Q: What does r²SCAN+rVV10 give for MoO2Cl2 adsorbed on a full inhibitor layer of ethanol (bound by EtOH + OH* → C2H5O* + H2O; 3.4 per nm²) on a-MoO₃ surface (4.1 OH nm⁻²) representing the native oxide of molybdenum (simulation cell cross-section 1.46 nm²) (remark: not checked against measurements; one patch of a glass that a learned potential made)?
A: The molecular adsorption energy (negative if bound) is -0.85 eV.

Q: What does HSE06-D3(BJ)//r²SCAN+rVV10 give for bis(cyclopentadienyl)ruthenium adsorbed on Si₀.₅Ge₀.₅(100)-(2×1):H (1 H per dimer atom) (simulation cell cross-section 1.22 nm²) (remark: not checked against measurements; one random arrangement of the alloy)?
A: The molecular adsorption energy (negative if bound) is -0.70 eV.

Task: estimate the r²SCAN+rVV10 result for tetrakis(dimethylamido)hafnium adsorbed on a full inhibitor layer of benzotriazole (bound by benzotriazole + OH* → C6H4N3* + H2O; 4.2 per nm²) on a-HfO₂ (6.7 OH/nm²) (simulation cell cross-section 1.19 nm²) (remark: not checked against measurements; one patch of a glass that a learned potential made).
Answer: molecular adsorption energy (negative if bound) -0.86 eV

Q: What does RPBE//r²SCAN+rVV10 give for Co(CO)3(NO) adsorbed on clean TiN(100) (simulation cell cross-section 1.16 nm²) (remark: not checked against measurements; its electronic state is in doubt; the adsorbed molecule has a nearly broken bond)?
A: The molecular adsorption energy (negative if bound) is -0.22 eV.

Task: estimate the RPBE//r²SCAN+rVV10 result for H2 adsorbed on a full inhibitor layer of benzaldehyde (bound by benzaldehyde → C7H5O* + ½ H2; 2.5 per nm²) on bare Ru(0001) (1.57 nm² cell) (remark: r2SCAN+rVV10 missed its lab check on layers' densities and losses; includes a rearrangement of the surface).
Answer: molecular adsorption energy (negative if bound) 0.25 eV

Task: estimate the optB88-vdW//r²SCAN+rVV10 result for MoCl5 adsorbed on a full inhibitor layer of acetylacetone (enol) (bound by Hacac + OH* → C5H7O2* + H2O; 2.5 per nm²), less one molecule per cell, on disordered RuO2 layer on Ru(0001), with 3.8 OH per nm² (a model of ruthenium's native oxide) (1.57 nm² cell) (remark: not checked against measurements; includes a rearrangement of the surface; its electronic state is in doubt; one patch of a glass that a learned potential made).
Answer: molecular adsorption energy (negative if bound) -2.31 eV

Task: estimate the HSE06-D3(BJ)//r²SCAN+rVV10 result for tricarbonyl(trimethylenemethane)ruthenium adsorbed on (101)-oriented α-cristobalite SiO₂ with single ≡Si–OH groups at a surface concentration of 4.9 nm⁻² (simulation cell cross-section 1.63 nm²) (remark: not checked against measurements).
Answer: molecular adsorption energy (negative if bound) -0.66 eV

Q: What does rev-vdW-DF2//r²SCAN+rVV10 give for tricarbonyl(trimethylenemethane)ruthenium adsorbed on a full inhibitor layer of octylphosphonic acid (bound by OctPO3H2 + NH2* → PC8H18O3* + NH3; 4.3 per nm²), less one molecule per cell, on a-Si₃N₄ with 4.3 NH₂/nm² and 4.3 NH/nm² (simulation cell cross-section 1.16 nm²) (remark: not checked against measurements; energies may be too low, as the slab itself rearranged; one patch of a glass that a learned potential made; the reference layer relaxed to a lower form; the slab has a lower form)?
A: The molecular adsorption energy (negative if bound) is -0.63 eV.

Q: What does rev-vdW-DF2//r²SCAN+rVV10 give for HfCl4 adsorbed on a full inhibitor layer of butanethiol (bound by BuSH → C4H9S* + ½ H2; 5.0 per nm²) on molybdenum (110) surface with an ordered (2×1) oxygen adlayer in three-fold hollows at half-monolayer coverage (simulation cell cross-section 1.82 nm²) (remark: not checked against measurements)?
A: The molecular adsorption energy (negative if bound) is -0.43 eV.

Q: What does rev-vdW-DF2//r²SCAN+rVV10 give for (2,4-dimethylpentadienyl)(ethylcyclopentadienyl)ruthenium adsorbed on bare cubic TaN(100), distorted (1.54 nm² cell) (remark: not checked against measurements; crowded by its periodic images; its electronic state is in doubt; the adsorbed molecule has a nearly broken bond; the ideal slab's distortion is peculiar to this cell)?
A: The molecular adsorption energy (negative if bound) is -2.86 eV.

Q: What does optB88-vdW//r²SCAN+rVV10 give for H2 adsorbed on Si(100)-(2×1), with one H on each dimer atom, carrying the product of Ru(chd)(CO)3 → Ru(chd)(CO)2* + CO (simulation cell cross-section 1.18 nm²) (remark: not checked against measurements)?
A: The molecular adsorption energy (negative if bound) is -0.08 eV.

Task: estimate the rev-vdW-DF2//r²SCAN+rVV10 result for tetrakis(dimethylamido)molybdenum adsorbed on a full inhibitor layer of aniline (bound by aniline → C6H6N* + ½ H2; 2.7 per nm²), less one molecule per cell, on bare W(110) (1.48 nm² cell) (remark: not checked against measurements; its electronic state is in doubt).
Answer: molecular adsorption energy (negative if bound) -0.83 eV